NbO6Sr2Ti (No. 123) (-1.5% biaxial strain in the (001) plane) was studied in SevenNet-l3i5 (machine-learned potential), where its elastic strain energy equals 6.635 meV atom⁻¹ and its half-trace of the in-plane stress tensor (compression negative) equals -5.625 GPa. Within PBEsol, a 2D form of ordered AlSe0.5S0.5 is found to have an ionisation energy of 6.06 eV.